crystal & symmetry & case & theory & result & lab value \\
\hline
hexagonal LiZnSb & No. 186 & temperature: 300 & Boltzmann equation in r2SCAN & r2SCAN BTE lattice thermal conductivity at 300 K, averaged over x, y and z 2.15 W/(m·K); smallest principal value of the lattice thermal conductivity tensor at 300 K calculated with the r²SCAN functional 2.03 W/(m·K); lattice thermal conductivity anisotropy κ$_{max}$/κ$_{min}$ at 300 K (r2SCAN) 1.2; average frequency-normalised phonon broadening at 300 K at the r2SCAN level 6.1 %; r2SCAN BTE coherent share of κ$_{lat}$ at 300 K 9 % & - \\
BaB$_2$Se$_4$ & No. 66 & - & Boltzmann equation in r2SCAN+rVV10 & r2SCAN BTE lattice thermal conductivity at 300 K, averaged over x, y and z 3.92 W/(m·K) & - \\
BaPdO2 & Cmcm & - & Boltzmann equation in r2SCAN & r2SCAN BTE lattice thermal conductivity at 300 K, averaged over x, y and z 7.12 W/(m·K) & - \\
Al$_3$NbO$_6$ & No. 160 & temperature: 300, grain: 20 & Boltzmann equation in r2SCAN & r2SCAN BTE lattice thermal conductivity at 300 K, averaged over x, y and z 17.53 W/(m·K); lattice thermal conductivity κ$_L$ at 300 K with 20 nm grains (r2SCAN) 7.7 W/(m·K) & - \\
PtZrSe4 & R-3m & temperature: 300 & Boltzmann equation in r2SCAN+rVV10 & r2SCAN BTE lattice thermal conductivity at 300 K, averaged over x, y and z 21.44 W/(m·K); minimum over directions of the lattice thermal conductivity κ$_l$ at 300 K from r2SCAN Boltzmann transport 1.48 W/(m·K); r2SCAN BTE coherent share of κ$_{lat}$ at 300 K 1 % & - \\
Bi$_2$Ga$_2$Te$_5$ & No. 164 & temperature: 300 & Boltzmann equation in r2SCAN+D4 & r2SCAN BTE lattice thermal conductivity at 300 K, averaged over x, y and z 2.93 W/(m·K) & - \\
PdP$_2$O$_6$ & No. 53 & - & Boltzmann equation in r2SCAN & r2SCAN BTE lattice thermal conductivity at 300 K, averaged over x, y and z 14.94 W/(m·K) & - \\
tialite (Al$_2$TiO$_5$) & - & temperature: 300, grain: 20 & Boltzmann equation in r2SCAN & r2SCAN BTE lattice thermal conductivity at 300 K, averaged over x, y and z 12.52 W/(m·K); minimum over directions of the lattice thermal conductivity κ$_l$ at 300 K from r2SCAN Boltzmann transport 11.15 W/(m·K); ratio of largest to smallest principal lattice thermal conductivity at 300 K from the phonon Boltzmann equation at the r²SCAN level 1.19; average phonon linewidth-to-frequency ratio at 300 K from the Boltzmann transport equation with r2SCAN 2.4 %; r2SCAN BTE coherent share of κ$_{lat}$ at 300 K 7 %; lattice thermal conductivity κ$_L$ at 300 K with 20 nm grains (r2SCAN) 4.6 W/(m·K) & thermal conductivity 2 W/(m K) (tialite, ceramic, sintered at 1500 C, density only 2.9-3.0 g/cm3) \\
TaOICl & No. 12 & temperature: 300 & Boltzmann equation in r2SCAN+rVV10 & r2SCAN BTE lattice thermal conductivity at 300 K, averaged over x, y and z 10.42 W/(m·K) & - \\
NaNbS$_2$ & No. 194 & temperature: 300 & Boltzmann equation in r2SCAN & r2SCAN BTE lattice thermal conductivity at 300 K, averaged over x, y and z 11.46 W/(m·K) & - \\
Li2Th5As2O8 & I4/mmm & temperature: 300 & Boltzmann equation in r2SCAN & r2SCAN BTE lattice thermal conductivity at 300 K, averaged over x, y and z 7.69 W/(m·K); smallest principal value of the lattice thermal conductivity tensor at 300 K calculated with the r²SCAN functional 3.04 W/(m·K); lattice thermal conductivity anisotropy κ$_{max}$/κ$_{min}$ at 300 K (r2SCAN) 3.3; average frequency-normalised phonon broadening at 300 K at the r2SCAN level 1.6 %; r2SCAN BTE coherent share of κ$_{lat}$ at 300 K 5 % & - \\
RaGeTeO$_6$ & No. 149 & temperature: 300 & Boltzmann equation in r2SCAN & r2SCAN BTE lattice thermal conductivity at 300 K, averaged over x, y and z 7.67 W/(m·K) & - \\
SrIBr & No. 62 & temperature: 300 & Boltzmann equation in r2SCAN+rVV10 & r2SCAN BTE lattice thermal conductivity at 300 K, averaged over x, y and z 0.94 W/(m·K) & - \\
NaZnP & No. 194 & temperature: 300 & Boltzmann equation in r2SCAN & r2SCAN BTE lattice thermal conductivity at 300 K, averaged over x, y and z 4.21 W/(m·K) & - \\
La$_2$YbS$_4$ & No. 122 & temperature: 300 & Boltzmann equation in r2SCAN & r2SCAN BTE lattice thermal conductivity at 300 K, averaged over x, y and z 1.30 W/(m·K) & - \\
NaBeP & No. 194 & temperature: 300 & Boltzmann equation in r2SCAN & r2SCAN BTE lattice thermal conductivity at 300 K, averaged over x, y and z 15.81 W/(m·K); smallest principal value of the lattice thermal conductivity tensor at 300 K calculated with the r²SCAN functional 5.32 W/(m·K); lattice thermal conductivity anisotropy κ$_{max}$/κ$_{min}$ at 300 K (r2SCAN) 4.0; average frequency-normalised phonon broadening at 300 K at the r2SCAN level 0.9 %; r2SCAN BTE coherent share of κ$_{lat}$ at 300 K 1 % & - \\
Ba$_3$Rh(CN)$_3$ & No. 176 & - & Boltzmann equation in r2SCAN & r2SCAN BTE lattice thermal conductivity at 300 K, averaged over x, y and z 1.83 W/(m·K) & - \\
ScZn$_2$KS$_4$ & P$\bar{3}$m1 & temperature: 300 & Boltzmann equation in r2SCAN & r2SCAN BTE lattice thermal conductivity at 300 K, averaged over x, y and z 6.42 W/(m·K) & - \\
Ta$_3$SeI$_4$Br$_3$ & No. 156 & - & Boltzmann equation in r2SCAN+rVV10 & r2SCAN BTE lattice thermal conductivity at 300 K, averaged over x, y and z 3.20 W/(m·K) & - \\
ZrBrCl & No. 164 & temperature: 300 & Boltzmann equation in r2SCAN+rVV10 & r2SCAN BTE lattice thermal conductivity at 300 K, averaged over x, y and z 17.44 W/(m·K) & - \\
OsSb$_2$ & No. 58 & temperature: 300 & Boltzmann equation in r2SCAN & r2SCAN BTE lattice thermal conductivity at 300 K, averaged over x, y and z 25.50 W/(m·K) & - \\
Cu$_4$SnP$_{10}$ & No. 160 & - & Boltzmann equation in r2SCAN & r2SCAN BTE lattice thermal conductivity at 300 K, averaged over x, y and z 2.47 W/(m·K); ratio of largest to smallest principal lattice thermal conductivity at 300 K from the phonon Boltzmann equation at the r²SCAN level 1.25; minimum over directions of the lattice thermal conductivity κ$_l$ at 300 K from r2SCAN Boltzmann transport 2.28 W/(m·K) & - \\
SrNiAl2O6 & P-31m & temperature: 300 & Boltzmann equation in r2SCAN+U & r2SCAN BTE lattice thermal conductivity at 300 K, averaged over x, y and z 23.48 W/(m·K) & - \\
RbLaO$_2$ & No. 166 & temperature: 300 & Boltzmann equation in r2SCAN & r2SCAN BTE lattice thermal conductivity at 300 K, averaged over x, y and z 4.43 W/(m·K); r2SCAN BTE coherent share of κ$_{lat}$ at 300 K 4 % & - \\